[RPBE + defect scattering theory] TiSi (titanium monosilicide) in Pnma, rearranged defect that replaces one Ti with B (remark: not checked against measurements; only the initial slope, as a whole at.% may add far less; less reliable, as a host atom has left its site): direction-averaged residual resistivity per atomic percent in the dilute limit = 76.8 μΩ cm per at.%
[binary-encounter-Bethe (BEB) theory on G0W0 levels//ωB97X-D3(BJ)] gaseous SH, name: sulfanyl radical (remark: not checked against measurements): kiz (Maxwellian, Te = 2 eV) = 1.3e-16 m³/s, kiz (Maxwellian, Te = 3 eV) = 1.1e-15 m³/s, kiz (Maxwellian, Te = 5 eV) = 6.9e-15 m³/s, kiz (Maxwellian, Te = 10 eV) = 3.4e-14 m³/s
[r²SCAN+rVV10//rev-vdW-DF2] the reaction Ta(CH3OH)(CH3O)(NH2)* → Ta(CH3O)(NH2)* + CH3OH* on N-terminated ε-TaN(10-11) (remark: this method puts whole depositions too far uphill): ΔEr (each adsorbed species calculated separately) = -0.37 eV
[LDA] SnSSe (Se-Sn-S from the top) on HfSe2 in the AbC AbC stacking, stacking notation starts at the bottom, capitals mark anions, common in-plane lattice imposed on the layers (remark: not checked against measurements; rough, as the gap is nearly or fully closed): vdW gap d_vdW (atomic plane to atomic plane) = 2.757 Å, dipole potential step (upper vacuum relative to lower vacuum) = 137.7 mV, interlayer shear mode frequency in the rigid-layer approximation = 19.6 cm^-1, interlayer breathing mode frequency in the rigid-layer approximation = 32.4 cm^-1
[r²SCAN on HSE06 geometries] rutile germanium dioxide, N_O-N_O complex, charge +1, spin 1/2, about C1 symmetry, nucleus: Ge with 5 O at 1.84 to 1.93 Å and 1 N at 1.93 Å, 1.93 Å from the atom with the most spin (remark: this charge is never the stable one): spin-up minus spin-down electron count in the atom's Voronoi cell = -0.006 electrons
[r²SCAN+rVV10] Pca2_1 HfO2(111) ferroelectric capacitor with V(111) electrodes under short-circuit boundary conditions, 6-cation-plane film, bcc V lattice-matched to the film, atomically abrupt single-domain model, cubic fluorite (Fm-3m) reference for P, planes indexed from the interface P is directed away from (remark: not checked against measurements; an electrode reconstructed): DOS(EF) of cation plane 1 = 0.11 per eV per cation, DOS(EF) of cation plane 2 = 0.0051 per eV per cation, DOS(EF) of cation plane 3 = 0.00030 per eV per cation, DOS(EF) of cation plane 4 = 0.00034 per eV per cation, DOS(EF) of cation plane 5 = 0.0072 per eV per cation, DOS(EF) of cation plane 6 = 0.13 per eV per cation
[r²SCAN] a-In-Zn-O (cation ratio In:Zn = 1:5), Zn atom (bonded to 4 O; 3.35 Å from the defect) at an O vacancy holding two H (charge +2; as one H on metal and a hydroxyl; the missing O was bonded to 2 In and 2 Zn; nearest metals Zn at 1.8 Å, In at 2.4 Å, In at 2.4 Å, Zn at 2.8 Å and Zn at 3.6 Å) (remark: such values missed their lab check; a learned potential made the glass): nuclear quadrupole coupling constant C_Q of ⁶⁷Zn = -21.8 MHz, electric field gradient asymmetry parameter = 0.25
[r²SCAN molecular dynamics] hydroxylated α-Al2O3(0001), with 15.3 bridging OH per nm², one impact of a neutral 25 eV Ar atom, incident along the normal, aimed at a point 0.1 Å from the highest Al atom, on a line that passes 1.63 Å from H 0.8 Å above the top and 1.67 Å from H 0.8 Å above the top, slab at 0 K, depths below the host's highest atom, negative above it (remark: one trajectory, not a mean): projectile depth in the 67.5 fs snapshot = -0.80 Å, projectile depth in the 88.5 fs snapshot = -1.41 Å, projectile depth in the 103.5 fs snapshot = -2.06 Å, projectile depth in the 117 fs snapshot = -2.73 Å, projectile depth in the 129 fs snapshot = -3.33 Å, projectile depth in the 141 fs snapshot = -3.93 Å
[r²SCAN] a-InGaZnO (In:Ga:Zn = 5:1:6), Zn atom (bonded to 4 O; 3.74 Å from the defect) at interstitial H (charge -1; as H on metal; nearest metals Zn at 1.7 Å, In at 1.9 Å, Zn at 2.2 Å, Zn at 3.3 Å and In at 3.5 Å) (remark: such values missed their lab check; a learned potential made the glass; usually not the lowest form at this charge): nuclear quadrupole coupling constant C_Q of ⁶⁷Zn = -23.0 MHz, electric field gradient asymmetry parameter = 0.11
[r²SCAN+rVV10 on rescaled rev-vdW-DF2 geometries] Ta in place of one Si atom in the top plane of the Si-terminated C49-TiSi2(021) surface, axes a < c < b (remark: the same calculation in rev-vdW-DF2 missed its lab check on pure metals; the real surface would probably be partly covered by its own adatoms; metastable, as the impurity lies lower away from the site): formation energy of substitutional Ta on the Si site (referenced to the elemental solids) = 1.96 eV, solute segregation energy (zero at the corresponding site 5.4 Å deep, negative where this site is more stable) = 0.57 eV
[r²SCAN+rVV10] one F atom on free-standing monolayer h-BN with a single N vacancy, the relaxed defect's two sides differ, and one is called the upper, at the transition state for passing through (remark: within the noise): ω_harm of the guest (3rd highest mode, frozen sheet) = 91 cm^-1
[PBE0-D3(BJ)/SMD//B3LYP-D4 with no outer waters] aqueous conversion of [MoO(SO4)(OH)(H2O)3] (distorted octahedral, doublet, ligand bound by 1 sulfuryl O) to [MoO(SO4)(OH)(H2O)2] (octahedral, doublet, ligand bound by 2 sulfuryl O), balanced by liquid water; ligand, in any protonation state: sulfate (remark: not checked against measurements): ΔG° at 25 °C = 7.1 kJ mol⁻¹
[scalar-relativistic LDA] Re–Os pair (neutral atoms, isolated), lowest state found, E(AB) − E(A) − E(B) (remark: not checked against measurements; lacks spin-orbit coupling, which matters here): interaction energy at a separation of 1.1 Å = 166.3 eV, interaction energy at a separation of 1.2 Å = 97.89 eV, interaction energy at a separation of 1.3 Å = 55.59 eV, interaction energy at a separation of 1.4 Å = 29.62 eV, interaction energy at a separation of 1.5 Å = 13.79 eV, interaction energy at a separation of 1.6 Å = 4.283 eV
[ωB97M-V/C-PCM//B3LYP-D4] the aqueous cleavage of the Sn-O bond of Sn(OH)-OSnOH (a cluster model of SnO) by acid hydrolysis with H3O⁺, 3 further explicit waters, etchant at 1 mol/L, hydrolysis (remark: this method missed its lab check; rough, as its top isn't a saddle; the metal has fewer neighbors than in many solids, so may react far more easily than its film; the metal may hold too few waters; ωB97M-V's barriers on metals are below measured ones; forms with a further bridge, which can be much lower, were left out): Gibbs free energy barrier at 25 °C (largest rise from the reactants or any preceding minimum) = 39.8 kJ mol⁻¹, lg(k/s⁻¹) per bond from Eyring theory at 25 °C and c(etchant) = 1 mol/L = 5.8
[DD-PBE0 on HSE06 geometries] m-zirconia, C_O-Sr_Zr complex, charge -1, spin 1/2, on the O site with 3 Zr at a mean 2.09 Å, about C1 symmetry, nucleus: O with 3 Zr at 2.07 to 2.10 Å, 2.76 Å from the atom with the most spin: a_iso(¹⁷O) = -14.1 MHz, ¹⁷O anisotropic HFCC A_aniso (A∥ = A_iso + 2A_aniso) = -4.56 MHz, spin-up minus spin-down electron count in the atom's Voronoi cell = 0.030 electrons
[ωB97M-V/SMD//B3LYP-D4] first transition state in the aqueous cleavage of the Si-O bond of SiF-O at a bridgehead of the cage Si(OSiH2O)3SiH (a cluster model of SiO2) by HF with H3O⁺, 3 further explicit waters, etchant at 1 mol/L, its parts already together, associative path; at this point: Si-F forms and H transfer: Si–O(leaving group) Wiberg bond index = 0.70, IAO charge on the central Si atom = 1.96 e, IAO atomic charge on the departing O atom = -1.01 e, Wiberg bond order of the Si–F bond being formed = 0.23